Calculations on a dangling bond on a Ga atom bonded to three N, with O added, near the interface of Si3N4 on the polar orientations of GaN (0.6 Å deep in GaN, interface 1, Ga-face (0001) GaN/Si3N4) with HISS (remark: one site in one model; the site was built around H, so may be tight; a lower structure may be missing; the passivant also bonds to other atoms; not checked against measurements) yield a final-minus-initial energy of the passivation reaction, exchanging atoms with molecular O2, at EF = Ev + Eg/2 of GaN of -3.00 eV and a passivation reaction energy (negative if exothermic) from H2O, releasing H2 (Fermi level at mid-gap of GaN) of -0.24 eV.